Q: What does r²SCAN+rVV10 give for cinnabar (HgS) (space group P3221)?
A: The crystallographic density D_x is 8.11 g cm⁻³, the E_hull (compound itself excluded from the hull) is -158 meV per atom and the cohesive energy (E_coh) is 2.15 eV/atom.
When it is measured, the density is 8.09 g/cm³ (cinnabar). When HgS (phase not stated) is measured, the cohesive energy is 2.04 eV per atom (298 K).

Task: estimate the r²SCAN result for BaThO3 (space group Pnma).
Answer: crystallographic density D_x 7.58 g cm⁻³, E_hull (compound itself excluded from the hull) 10 meV per atom and cohesive energy (E_coh) 6.93 eV/atom
As measured, BaThO3 (phase not stated) has a density of 7.66 g/cm³ (given as specific gravity).